[r2SCAN meta-GGA] Rb2AuBi (Cmcm), temperature: 600, doping: 19: conductivity effective mass m*_c for 10¹⁹ cm⁻³ n-type doping at 600 K = 0.39 m_0, complexity factor at 600 K under 10¹⁹ cm⁻³ electron doping = 1.7, doping-optimised n-type power factor along the most favourable axis at 600 K for a 10 fs scattering time = 69.0 μW/(cm K²), transport effective mass at a hole density of 10¹⁹ cm⁻³ and 600 K = 2.52 m_0, p-type complexity factor N_v*K* at 600 K and p = 10¹⁹ cm⁻³ = 1.5, doping-optimized p-type power factor along the most favorable axis at 600 K for a 10 fs scattering time = 52.2 μW/(cm K²)
[DFT (PBEsol)] AuK2Sb (No. 63), temperature: 600, doping: 19: conductivity effective mass m*_c for 10¹⁹ cm⁻³ n-type doping at 600 K = 0.35 m_0, complexity factor at 600 K under 10¹⁹ cm⁻³ electron doping = 1.4, doping-optimised n-type power factor along the most favourable axis at 600 K for a 10 fs scattering time = 54.7 μW/(cm K²), transport effective mass at a hole density of 10¹⁹ cm⁻³ and 600 K = 1.97 m_0, p-type complexity factor N_v*K* at 600 K and p = 10¹⁹ cm⁻³ = 1.7, doping-optimized p-type power factor along the most favorable axis at 600 K for a 10 fs scattering time = 45.6 μW/(cm K²)
[r2SCAN meta-GGA] Au3K3Sb2 (No. 166), temperature: 600, doping: 19: conductivity effective mass m*_c for 10¹⁹ cm⁻³ n-type doping at 600 K = 0.25 m_0, complexity factor at 600 K under 10¹⁹ cm⁻³ electron doping = 2.6, doping-optimised n-type power factor along the most favourable axis at 600 K for a 10 fs scattering time = 27.9 μW/(cm K²), transport effective mass at a hole density of 10¹⁹ cm⁻³ and 600 K = 0.61 m_0, p-type complexity factor N_v*K* at 600 K and p = 10¹⁹ cm⁻³ = 1.4, doping-optimized p-type power factor along the most favorable axis at 600 K for a 10 fs scattering time = 67.2 μW/(cm K²)
[DFT (PBEsol)] Ag3Cs3Sb2 (No. 166), temperature: 600, doping: 19: conductivity effective mass m*_c for 10¹⁹ cm⁻³ n-type doping at 600 K = 0.46 m_0, complexity factor at 600 K under 10¹⁹ cm⁻³ electron doping = 2.2, doping-optimised n-type power factor along the most favourable axis at 600 K for a 10 fs scattering time = 51.3 μW/(cm K²), transport effective mass at a hole density of 10¹⁹ cm⁻³ and 600 K = 1.04 m_0, p-type complexity factor N_v*K* at 600 K and p = 10¹⁹ cm⁻³ = 3.2, doping-optimized p-type power factor along the most favorable axis at 600 K for a 10 fs scattering time = 31.2 μW/(cm K²)
[r2SCAN meta-GGA] Cu3K3P2 (No. 166), temperature: 600, doping: 19: conductivity effective mass m*_c for 10¹⁹ cm⁻³ n-type doping at 600 K = 0.47 m_0, complexity factor at 600 K under 10¹⁹ cm⁻³ electron doping = 5.0, doping-optimised n-type power factor along the most favourable axis at 600 K for a 10 fs scattering time = 53.4 μW/(cm K²), transport effective mass at a hole density of 10¹⁹ cm⁻³ and 600 K = 1.62 m_0, p-type complexity factor N_v*K* at 600 K and p = 10¹⁹ cm⁻³ = 2.2, doping-optimized p-type power factor along the most favorable axis at 600 K for a 10 fs scattering time = 34.9 μW/(cm K²)